cubic diamond (C), substitutional Ba impurity (BaC) by DFT-HSE06 (remark: not converged with the cell's size; the host's gap may be too narrow) => E(-1/-2) - E_VBM 4.09 eV, E_CBM - E(-1/-2) 1.21 eV